Formula & Case & Theory & Remark & Energy relative to 0.25 perovskite SrTiO3 + 0.75 perovskite BaZrO3 [meV per formula unit] \\
\hline
(Ba, Zr) co-substituted perovskite SrTiO$_{3}$ (6 Ba on Sr sites and 6 Zr on Ti sites per 8 formula units) & one SQS supercell, lattice and ions fully relaxed & LDA & not checked against measurements & 109.3 \\